Q: What does M06-SX give for CoAuCu4Sn6 (P-3m1) (pressure: 20 GPa)?
A: The density of states within about 0.4 eV of the Fermi level is 0.226 states/eV per atom.

Task: estimate the r2SCAN result for AlInBi4Se8 (P2/m) ([100] axis strained uniaxially by -2%).
Answer: density of states within about 0.4 eV of the Fermi level 0.354 states/eV per atom, energy relative to the unstrained cell 1.259 meV/atom and uniaxial stress, positive in tension -0.744 GPa

Task: estimate the r2SCAN result for HfZr5C6 (C2/m).
Answer: density of states within about 0.4 eV of the Fermi level 0.140 states/eV per atom

Q: What does MS0 give for Zr2TiCrS8 (P-3m1)?
A: The density of states within about 0.4 eV of the Fermi level is 0.203 states/eV per atom, the spin polarisation near the Fermi level is 52.66 % and the largest spin moment on one atom is 2.789 μB.

Task: estimate the PBEsol result for NbRu5PtAl5 (I-4m2).
Answer: density of states within about 0.4 eV of the Fermi level 0.415 states/eV per atom, shear modulus (Hill average) 119.5 GPa, Young's modulus (Hill average) 305.2 GPa, elastic constant C11 386.8 GPa, elastic constant C12 141.9 GPa and elastic constant C13 153.1 GPa

Q: What does r2SCAN give for KAuBa2Sb2 (P-6m2)?
A: The density of states within about 0.4 eV of the Fermi level is 0.491 states/eV per atom.

Task: estimate the HSE06 result for Bi2SbS4 (Imma).
Answer: density of states within about 0.4 eV of the Fermi level 0.280 states/eV per atom

Q: What does r2SCAN give for Zr3Bi2Ga (Cmcm)?
A: The density of states within about 0.4 eV of the Fermi level is 0.757 states/eV per atom, the shear modulus (Hill average) is 43.04 GPa, the Young's modulus (Hill average) is 111.8 GPa, the Poisson's ratio (Hill average) is 0.299, the longitudinal speed of sound in a polycrystal is 4.128 km/s and the transverse speed of sound in a polycrystal is 2.211 km/s.

Task: estimate the LDA result for Al2BN2As (P3m1) (at the lattice parameters of Al2BN2P).
Answer: density of states within about 0.4 eV of the Fermi level 0.152 states/eV per atom

Task: estimate the vdW-DF-C09 result for InBSbAs (Pmm2).
Answer: density of states within about 0.4 eV of the Fermi level 0.171 states/eV per atom

Task: estimate the LDA result for URh2Ge2 (I4/mmm) (+2.4% axial strain along [100] at fixed cross-section).
Answer: density of states within about 0.4 eV of the Fermi level 1.708 states/eV per atom, largest spin moment on one atom 1.860 μB, energy relative to the unstrained cell 7.530 meV/atom and uniaxial stress, positive in tension 5.385 GPa

Task: estimate the r2SCAN result for Co2PtNi8 (C2/m).
Answer: density of states within about 0.4 eV of the Fermi level 1.046 states/eV per atom, spin polarisation near the Fermi level -72.38 % and largest spin moment on one atom 1.974 μB

Q: What does LDA give for Hf3Ti2Se9Te (P3m1) (at 4.5 GPa)?
A: The density of states within about 0.4 eV of the Fermi level is 0.302 states/eV per atom.

Q: What does r2SCAN give for Ti2Ta2Ru2Co3Ni3 (R3m)?
A: The density of states within about 0.4 eV of the Fermi level is 1.258 states/eV per atom.

Task: estimate the AM05 result for Nb3Si5C8 (P3m1) (pressure: 9 GPa).
Answer: density of states within about 0.4 eV of the Fermi level 0.348 states/eV per atom

Task: estimate the r2SCAN result for Nb4O5 (P42/nmc) ((110) plane strained biaxially by -0.8%).
Answer: density of states within about 0.4 eV of the Fermi level 0.281 states/eV per atom, energy relative to the unstrained cell 2.332 meV/atom and mean in-plane stress, positive in tension -3.745 GPa